At the level of a mean-field microkinetic model on r²SCAN+rVV10//rev-vdW-DF2 (worse than guessing on published processes), thermal ALD of CuAl2 on Al/Cu-terminated θ-CuAl2(101) from Cu(P(CH3)3)(acac), then AlH(CH3)2 (doses: 10 Pa for 2 s then 100 Pa for 10 s, with 5 s purges, acac: acetylacetonate) (remark: this model missed its lab check; growth from the precursor alone may be false; the precursor already loosens a ligand as it lands; the model has no sink for the precursor's carbon, so any that stays limits growth; saturation is unsure, as dense layers rebuild the surface; the cycles deposit an excess of the co-reactant's metal, with solid Al2O3 favoured; the co-reactant alone keeps depositing its own metal) shows a net Al growth per cycle (100 °C) of 1.6 atoms/nm² and a net Cu growth per cycle (100 °C) of 0.018 atoms/nm².